DFT results

GeSi₂ (C2/m), uniaxial strain ∥ [100]: +3.6%, transverse dimensions constant
functional: GFN1-xTB (tight binding)
remark: without LO-TO splitting
top optical phonon: 409 cm-1